{"formula": "Cu", "sg": "Fm-3m", "case": "cleavage through a sheet of Ir on Cu sites in the (100) plane, 3.92 Ir per nm² or 1 per 4 primitive cells of the plane, neutral cell, cut between atomic planes 1.79 Å apart", "xc": "PBEsol on rescaled r2SCAN geometries", "remark": "not checked against measurements", "change in the work of rigid separation from the pure host value, per iridium atom [eV]": 0.66, "critical stress σ_c for rigid cleavage, estimated at the r²SCAN peak-stress opening [GPa]": 28.4, "relative shift of the maximum traction from the pure-crystal value, estimated at the opening of maximum traction in r2SCAN [%]": 14.0}
{"formula": "CoSi2", "sg": "Fm-3m", "case": "cleavage through a sheet of Ir on Co sites in the (111) plane, fluorite-type structure, 2.05 Ir per nm² or 1 per 4 primitive cells of the plane, neutral cell, cut between atomic planes 1.53 Å apart, with Si outermost on both sides", "xc": "PBEsol on rescaled r2SCAN geometries", "remark": "not checked against measurements", "change in the work of rigid separation from the pure host value, per iridium atom [eV]": -0.45, "critical stress σ_c for rigid cleavage, estimated at the r²SCAN peak-stress opening [GPa]": 27.7, "relative shift of the maximum traction from the pure-crystal value, estimated at the opening of maximum traction in r2SCAN [%]": -5.1}